{"compound": "wurtzite aluminium nitride", "space_group": "No. 186", "system": "Niᵢ, charge +1, 1 unpaired electron", "method": "hybrid DFT (HSE06)", "d(Ni–Al) for the 3rd–4th nearest Al atoms [Å]": 2.30, "spring constant for stretching between nickel and the 3rd to 4th closest aluminum atoms [eV/Å²]": 6.3, "distance between Ni and its 4th closest N neighbour [Å]": 2.35, "bond-stretching force constant k between Ni and its 4th closest N atom [eV/Å²]": -0.3, "Ni–Al distance (5th to 6th nearest Al atoms) [Å]": 2.39, "bond-stretching force constant k between Ni and its 5th through 6th closest Al atoms [eV/Å²]": 4.7}